Simulation summary

[r²SCAN+rVV10] InSnAsO6 in P312, (0001) surface: ionization potential = 7.89 eV
[r²SCAN+D4] AlOF in Pmmn, (001) surface: ionization potential = 8.25 eV
[r²SCAN] N3WY(010) slab in Cc: ionization potential = 5.75 eV
[r²SCAN+rVV10] antifluorite Cl6K2Pt(111) slab: ionization potential = 6.97 eV
[r²SCAN+rVV10] B6CsO12Ta(10-14) slab in R-3: ionization potential = 7.08 eV
[r²SCAN+rVV10] TlPd2Te3 in R-3m, (0001) surface: ionization potential = 4.82 eV
[GGA-PBE] rock salt LaN(100) slab: ionization potential = 2.93 eV
[r²SCAN] O2W(0001) slab in P6_3/mmc: ionization potential = 6.39 eV